Computed values

GGA-PBEsol gives a (11-20)-oriented surface of trigonal MoRhCo2 (No. 156) (8.0 Å film) an electron work function of 4.33 eV. GGA-PBEsol predicts that the (110) surface of TiRuFeAl (F-43m) (6.3 Å film) has an electron work function of 4.64 eV.